r2SCAN+rVV10 predicts that SiMe3Cl adsorbed on Ge(111), with one Cl on each top Ge atom (coverage 0.80 per nm², intact) has a shortest nonbonded H···Cl distance between adsorbate H and surface Cl of 2.91 Å.
r2SCAN+rVV10 gives the band of the antisymmetric N-H stretch of weakly hydrogen-bonded NH2 bonded to Hf and Si (the higher in wavenumber of 2 such; one mode per cell) at the reacting site after the step N-H* + N-HfCl3* → (N)2HfCl2* + HCl (earlier: HfCl4 binds at N-H and loses Cl as HCl) on β-Si3N4(0001) with 6.0 NH2 and 6.0 NH per nm² (1.5 nm² cell) (remark: such values missed their lab check in r2SCAN+rVV10; the product may have lower forms; rough for a hydrogen-bonded group) an anharmonic frequency (Morse estimate) of 3385 cm-1.
binary-encounter-Bethe (BEB) theory on G0W0 levels//ωB97X-D3(BJ) predicts that gaseous ZrClI (name: chloroiodozirconium) (remark: not checked against measurements) has a total electron-impact ionization cross section at 8 eV of 0.0711 Å², a total electron-impact ionization cross section at 10 eV of 0.606 Å², a total electron-impact ionization cross section at 12 eV of 2.02 Å², a total electron-impact ionization cross section at 15 eV of 4.89 Å², a total electron-impact ionization cross section at 20 eV of 8.50 Å² and a total electron-impact ionization cross section at 30 eV of 12.4 Å².
HSE06 on r2SCAN geometries predicts that an In atom (neighbours O at 2.07, 2.09 and 2.12 Å; nearest metal Ga at 3.09 Å; 2.63 Å from the defect) with the most spin in its sphere at an O vacancy holding one H (charge 0; as H on metal; the missing O was bonded to 1 In and 2 Ga; nearest metals Ga at 1.8 Å, Ga at 2.0 Å, In at 2.5 Å, In at 2.6 Å and Ga at 3.5 Å) in amorphous In-Ga-Zn oxide (In:Ga:Zn = 2:3:1) (remark: a learned potential made the glass; it may ionize in a larger cell; this form is never the stable one in HSE06) has a s-orbital spin population in the atom's PAW sphere of 0.200 electrons, a p spin population ρp inside the atom's PAW sphere of 0.056 electrons and a d-projected spin population within the atomic PAW sphere of 0.005 electrons.